According to BEEF-vdW, a Pd5Sn(110) slab (Cmme, no. 67) (6.8 Å thick layer) has a DOS within ~0.2 eV of E_F of 0.925 states/eV per atom.

According to SOGGA11, a neutral Ni-on-Mn antisite in Mn2FePt2Ni7 (Cmmm) (24-atom cell) has a DOS within ~0.4 eV of E_F of 1.196 states/eV per atom, a spin polarization near E_F of -18.85 %, a total spin magnetic moment of the cell of 25.87 μB and a largest on-site spin moment of 3.284 μB.

At the optB88-vdW level, a neutral Ga vacancy in BaGa (P63/mmc) (24-atom cell) (remark: doubtful) shows a DOS within ~0.4 eV of E_F of 0.819 states/eV per atom.

According to DFT-PBEsol, Al3GaNi8Sc2Ti2 (Cm, no. 8) has an average volume per atom of 13.5 Å3/atom.

At the DFT-PBEsol level, an As4BGa4Sb(11-20) slab (R3m, no. 160) (5.9 Å thick layer) shows a computed bandgap of 0.18 eV.

At the DFT-PBEsol level, SSe2TeZn4 (Pm, no. 6) shows an average volume per atom of 22.9 Å3/atom.

According to MACE-MPA-0 (machine-learned potential), an AgCrTe2(11-20) slab (R-3m, no. 166) (3.9 Å thick layer) has a surface energy per unit area of 0.27 J m-2.

At the DFT-PBEsol level, a NaO4Re(001) slab (I41/a, no. 88) (11.5 Å thick layer) shows an ionization potential (IP) of 8.01 eV.

At the DFT-PBEsol level, Au16PdPt3U4 (P-43m, no. 215) shows a net magnetization of 0.36 μB/atom.

According to DFT-r2SCAN, Cd substituting for Pd (next to 7 Au, 3 Cu and 2 Pd) in Pd2Au2Cu (C2/m) (12.5% Cd) (remark: doubtful: the average over energy may be far from the value at the Fermi level itself, and can even change the other way) has a DOS within ~0.4 eV of E_F of 0.379 states/eV per atom.

According to DFT-HSE06, indium substituting for antimony (InSb) in PdPt2Sb2 (R-3m, no. 166) (1 out of 14) has an energy of substitution of 0.20 eV.

At the DFT-HSE06 level, the (110) surface of ThNiSi (I41md) (4.3 Å film) shows a computed direct gap E_g,dir of 0.208 eV.